Calculations on an O vacancy with added H near the interface of amorphous HfO2 on amorphous SiO2 (2.0 Å into the amorphous HfO2 from interface 1) with hybrid DFT (HSE06) (remark: one site in one model; the passivant doesn't stay bonded at the defect; a nearby site is lower; a lower state of another sort isn't counted; includes a wider rearrangement of the stack; this method missed its lab check) yield a transition level above valence band of amorphous HfO2 (+3/+1) of 2.60 eV.
Calculations on interstitial O near the interface of amorphous HfO2 on amorphous Al2O3 (1.7 Å into the amorphous Al2O3 from interface 1, bonded to 2 Al + 1 Hf at charge +2, bonded to 3 Al at charge -2) with hybrid DFT (HSE06) (remark: one site in one model; a metastable level; its depth differs with its charge; this method missed its lab check) yield a transition level above valence band of amorphous HfO2 (0/-1) of 2.52 eV, a transition level below conduction band of amorphous HfO2 (0/-1) of 3.03 eV, a transition level above valence band of amorphous Al2O3 (0/-1) of 2.61 eV and a transition level below conduction band of amorphous Al2O3 (0/-1) of 2.83 eV.